DFT results

## TiLi2Br6 [R-3], (0001) slab
HSE06, as a correction to r2SCAN+rVV10 results
ionisation potential at the HSE06 level: 7.72 eV
depth of the HSE06 conduction band edge below the vacuum level at the most stable surface: 5.15 eV

## ZrPd6Au [P4/mmm]
r2SCAN results
bulk modulus B: 176 GPa

## ZrBaN2 [P4/nmm]
r2SCAN results
formation energy from the elements: -1.53 eV atom⁻¹

## Sn2Cu4Sr [I4/mcm]
r2SCAN results
V/N: 18.5 Å³ per atom

## BeCu2SiTe4 [I-4], (102) slab
r2SCAN results
remark: may be polar
surface energy: 0.47 J/m²

## PF5 [P6_3/mmc]
r2SCAN+rVV10 results
magnetization M: 0.00 μB per atom

## Ga5Pt3Ba2 [Ibam]
r2SCAN results
magnetization M: 0.00 μB per atom

## Ru7Th4Sb6 [Im-3m], neutral ruthenium-site vacancy
r2SCAN+rVV10 results
change in net spin moment caused by a single vacancy: 0.00 μB

## ErKTe2 [R-3m]
G0W0@r2SCAN results
remark: 4f levels left out
theoretical Eg,dir − Eg (G0W0, no excitonic effects): 1.07 eV

## Cd3PCl3 [P-3m1]
HSE06 results
theoretical min. direct gap: 3.07 eV
theoretical band gap including spin-orbit coupling: 2.92 eV
measured: Cd3PCl3 (phase not stated): optical gap 2.7 eV (UV-visible absorption)

## Nb3SiTe6 [Pnma]
r2SCAN+rVV10 results
shear modulus: 26 GPa
E-modulus: 63 GPa

## Cu15MgLa16Sb32 [I-42m]
r2SCAN+rVV10 results
V/N: 24.9 Å³ per atom

## Pt2Ag3LiO6 [C2/m]
HSE06 results
V/N: 12.6 Å³ per atom

## CuErSi [P6_3/mmc]
r2SCAN results
remark: 4f levels left out
theoretical band-gap energy: 0.00 eV

## Sn3MnCd4Ag8Se12S4 [Cm]
r2SCAN+rVV10 results
formation energy from the elements: -0.39 eV atom⁻¹

## GaMg2AgTe4 [I-42m], (102) slab
r2SCAN results
surface energy: 0.35 J/m²

## ordered Mg0.2Zn0.8Se [I-4]
HSE06 results
theoretical band-gap energy: 2.65 eV

## VTi3O [Pm-3m], (111) slab
r2SCAN results
surface energy: 2.07 J/m²

## Zr3Cd4 [I4/mmm]
r2SCAN+rVV10 results
magnetization M: 0.00 μB per atom

## Sr4FeO6 [C2/c], (11-1) surface
r2SCAN results
surface energy: 0.85 J/m²

## CdC6H6O6N2·5H2O [C2/c], (001) slab
r2SCAN+rVV10 results
remark: may be polar
surface energy: 1.11 J/m²

## Ga6Ni6Li [P6/mmm], (11-22) slab, ISPIN = 1
r2SCAN results
electron work function: 4.15 eV

## Be8Sn8SbAs12P3 [C2], (100) surface
r2SCAN results
remark: may be polar
surface energy: 0.92 J/m²

## SrP3 [C2/m]
HSE06 results
theoretical band-gap energy: 0.92 eV